Q: What does DFT (r2SCAN) give for the CaFH(1 1 0) surface (F-43m) (11.6 Å thick film)?
A: The electron affinity is 0.56 eV.

Task: estimate the DFT (PBE) result for the point defect Ti_Si[0] (site 1 of 2) in NbSi4Ti3 (Pmmm) (32-site supercell).
Answer: density of states within about 0.4 eV of the Fermi level 0.689 states/eV per atom

Q: What does PBE+D3(BJ) give for BiSe4Ta (P2/m)?
A: The volume is 25.3 Å³ per atom.

Task: estimate the DFT (LDA) result for a neutral W-on-Ta antisite in a sheet of TaWS4 (36-atom cell).
Answer: height between the outermost atoms 3.100 Å, mean outward shift of the defect site's first shell of neighbours -0.035 Å and largest shift of a host atom 0.045 Å

Task: estimate the DFT (PBE) result for Ge3Ir2Pd3Pt (Pm).
Answer: density of states within about 0.4 eV of the Fermi level 0.516 states/eV per atom

Task: estimate the DFT (PBE) result for the point defect W_Ta in N3Nb2Ta (Amm2) (dopant: W, 20%).
Answer: density of states within about 0.4 eV of the Fermi level 0.090 states/eV per atom

Task: estimate the rev-vdW-DF2 result for W2SeTe3 (Pmm2).
Answer: density 9.443 g/cm³, mean distance to the nearest neighbour 2.672 Å, lattice constant a 3.477 Å, lattice constant b 13.94 Å, lattice constant c 6.020 Å and mean distance from W to its 6 nearest neighbours 2.690 Å

Q: What does PBE+D3(BJ) give for AgBr4Sb (P2/m)?
A: The volume is 30.1 Å³ per atom.